B3PW91 predicts that triclinic HfPbRb2Se4 (P1, triclinic) (remark: doubtful: it includes the strain energy of another functional's geometry) has a ΔE vs. P2/m order of -8.186 meV atom⁻¹.

HSE06 gives trigonal Al3Hg2 (P-3m1, trigonal) (remark: without LO-TO splitting) a highest phonon wavenumber at q = 0 (without LO–TO splitting) of 221 cm⁻¹.

PBEsol predicts that orthorhombic RhPdBaGe2 (F222, orthorhombic) (at 1.5 GPa) has a density of states N(E) averaged over approximately EF ± 0.4 eV of 0.605 states/eV per atom.

PBEsol gives rhombohedral Ni2TiSi3 (R3m, rhombohedral) a density of states N(E) averaged over approximately EF ± 0.2 eV of 0.302 states/eV per atom.

r2SCAN0 gives trigonal ordered In0.25Ga0.75TlSe2 (P3m1, trigonal) a calculated direct band gap of 1.148 eV.

PET-MAD-S 1.6 (machine-learned potential) gives cubic Ir6Y2B (Fm-3m, cubic) (-2% biaxial strain in the (001) plane) a volume per atom of 15.1 Å^3/atom.

MACE-MPA-0 (machine-learned potential) gives orthorhombic Ag8TaZr (Cmmm, orthorhombic) a bulk modulus K of 94 GPa.

LDA gives trigonal Sc2H2IBr3 (P3m1, trigonal) a volume per atom of 18.7 Å^3/atom.